{"formula": "Y2Ta2O9", "sg": "No. 12", "xc": "GGA-PBEsol", "mass density [g/cc]": 6.384, "mean nearest-neighbour distance [Å]": 1.981, "lattice constant a [Å]": 15.29, "b [Å]": 3.809, "unit-cell edge length c [Å]": 6.522, "β (conventional cell) [°]": 110.5}
{"formula": "kotulskite (palladium monotelluride)", "xc": "vdW-DF-cx", "electronic density of states near the Fermi level (within about 0.2 eV) [states/eV per atom]": 0.496, "average electron speed at the Fermi level [10⁵ m/s]": 5.908}
{"formula": "LiFeN", "sg": "No. 186", "case": "+0.75% axial strain in the [0001] direction", "xc": "GGA-PBEsol", "frequency of the lowest Γ-point optical mode (negative values denote imaginary frequencies) [cm^-1]": 59.70}
{"formula": "TiMoN2", "sg": "No. 194", "xc": "DFT-LDA", "electronic density of states near the Fermi level (within about 0.2 eV) [states/eV per atom]": 0.405}
{"formula": "In2AlSb3", "sg": "No. 156", "xc": "r2SCAN meta-GGA", "Voigt–Reuss–Hill shear modulus [GPa]": 25.38, "polycrystalline Young's modulus (Hill) [GPa]": 64.71, "elastic constant C11 [GPa]": 86.11, "elastic constant C12 [GPa]": 30.95, "elastic constant C13 [GPa]": 26.14}
{"formula": "Co2AgTi", "sg": "P-6m2", "xc": "EAM (force field)", "bulk modulus [GPa]": 134}
{"formula": "RuIr", "sg": "No. 187", "case": "-3.6% biaxial (0001) strain at constant perpendicular cell length", "xc": "GGA-PBEsol", "electronic density of states near the Fermi level (within about 0.2 eV) [states/eV per atom]": 0.871, "average electron speed at the Fermi level [10⁵ m/s]": 5.789, "strain energy [meV atom⁻¹]": 109.0, "average in-plane stress (tensile positive) [GPa]": -39.77}
{"formula": "rock-salt YSb", "sg": "Fm-3m", "xc": "GGA-PBE", "electronic density of states near the Fermi level (within about 0.2 eV) [states/eV per atom]": 0.143, "Voigt–Reuss–Hill shear modulus [GPa]": 35.66, "polycrystalline Young's modulus (Hill) [GPa]": 89.50, "elastic constant C11 [GPa]": 147.1, "elastic constant C12 [GPa]": 17.77, "elastic constant C44 [GPa]": 23.40}
{"formula": "ordered Ta0.5Nb0.5O2", "sg": "No. 14", "xc": "TPSS", "remark": "doubtful: it includes the strain energy of another functional's geometry", "E_form [eV per atom]": -2.49}
{"formula": "Na2PtH6", "sg": "No. 225", "case": "(001) biaxial strain, ε = +3%", "xc": "GGA-PBEsol", "remark": "without LO-TO splitting", "highest phonon wavenumber at q = 0 (without LO–TO splitting) [cm^-1]": 2111}
{"formula": "wurtzite AlSb", "sg": "P63mc", "case": "-4.5% biaxial strain in the (0001) plane, other dimensions held", "measured": "unstrained AlSb (F-43m): electron mass = 0.3 m_e (approximate)", "xc": "GLLB-SC", "conduction-band effective mass [m_e]": 0.30}
{"formula": "calcium chromate", "sg": "No. 141", "case": "(001) biaxial strain, ε = +1.5%", "xc": "GGA-PBE", "strain component in the direction normal to (001) [%]": -0.724}
{"formula": "PtCu3Al8", "sg": "No. 21", "case": "(001) biaxial strain, ε = -0.75%", "xc": "EAM (force field)", "strain energy [meV atom⁻¹]": 0.347, "average in-plane stress (tensile positive) [GPa]": -0.487}
{"formula": "Li2NbBiO6", "sg": "No. 146", "case": "-1% axial strain in the [0001] direction", "xc": "DFT-LDA", "directionally averaged hole effective mass (harmonic mean) [m_e]": 2.032, "strain energy [meV atom⁻¹]": 0.571, "longitudinal stress in uniaxial tension (+) or compression (−) [GPa]": -1.160}
{"formula": "InBN2", "sg": "No. 25", "xc": "HSE06@PBE", "calculated energy gap [eV]": 1.95}
{"formula": "K2SrH2Br2", "sg": "P4/mmm", "case": "at 4 GPa", "xc": "PBEsol+D3", "volume [A^3/atom]": 25.2}
{"formula": "RuPdGe2", "sg": "P21", "case": "-1.2% biaxial strain in the (001) plane", "xc": "GGA-PBE", "remark": "doubtful", "electronic density of states near the Fermi level (within about 0.2 eV) [states/eV per atom]": 0.188}
{"formula": "AlF3", "sg": "Pm-3m", "case": "started as Pm-3m", "measured": "AlF3 (R-3c): band gap = 11.0 eV (approximate value)", "xc": "HSE06@PBE", "calculated energy gap [eV]": 9.78}
{"formula": "PtAu", "sg": "No. 166", "case": "+1.6% biaxial (0001) strain at constant perpendicular cell length", "xc": "GGA-PBEsol", "electronic density of states near the Fermi level (within about 0.2 eV) [states/eV per atom]": 0.637, "average electron speed at the Fermi level [10⁵ m/s]": 5.884, "strain energy [meV atom⁻¹]": 12.19, "average in-plane stress (tensile positive) [GPa]": 7.280}
{"formula": "fcc indium", "xc": "vdW-DF-cx", "remark": "doubtful", "average electron speed at the Fermi level [10⁵ m/s]": 14.12}
{"formula": "Nb3Mo5N8", "sg": "Cm", "xc": "GGA-PBE", "volume [A^3/atom]": 10.4}
{"formula": "HfZr2TiO8", "sg": "No. 121", "xc": "GGA-PBEsol", "lattice constant a [Å]": 5.014, "unit-cell edge length c [Å]": 10.34, "mass density [g/cc]": 6.859, "mean nearest-neighbour distance [Å]": 1.979}
{"formula": "Mg3Hg2ZnTe6", "sg": "No. 156", "xc": "GGA-PBE", "conduction-band effective mass [m_e]": 0.07}
{"formula": "As3AlB2N6", "sg": "Amm2", "xc": "vdW-DF", "remark": "doubtful", "electronic density of states near the Fermi level (within about 0.4 eV) [states/eV per atom]": 0.252}